{"compound": "β-VO5P", "space_group": "Pnma", "method": "r2SCAN+rVV10", "formation enthalpy [eV/atom]": -2.47, "observed": "VO5P (phase not stated): formation enthalpy = -1658.5 kJ/mol, or -2.4556 eV/atom (298 K)"}
{"compound": "ThIrSi3", "space_group": "I4mm", "method": "r2SCAN+rVV10", "formation enthalpy [eV/atom]": -0.86}